Q: What does RPBE ΔSCF on r2SCAN+rVV10 geometries give for a surface Ir atom (bonded to 9 Ir, and to S of the adsorbate; 1.2 Å below the adsorbate-free surface's top heavy atom) beside adsorbed atomic S on O-covered Ir(111) (0.25 ML, fcc sites, 2×2) (coverage 0.98 per nm²)?
A: The binding energy Eb of the iridium 4f7/2 level with respect to the Fermi energy after calibration to one experimental line is 60.45 eV and the ΔBE(Ir 4f7/2) vs. the substrate peak is -0.36 eV.